Calculated properties

When Zr2Ag (I4/mmm) (r2SCAN-optimized geometry) is calculated with r²SCAN + spin-orbit coupling + Boltzmann transport with a constant mean free path (remark: not checked against measurements), the relative resistivity change in a transverse magnetic field (orbital effect, averaged over three axes, B times mean free path of 100 T nm) is 0.86 %, the relative resistivity change in a transverse magnetic field (orbital effect, averaged over three axes, B times mean free path of 1000 T nm) is 37 %, the longitudinal orbital MR (three-axis average, field × mean free path = 100 T nm) is 0.53 % and the longitudinal orbital MR (three-axis average, field × mean free path = 1000 T nm) is 18 %.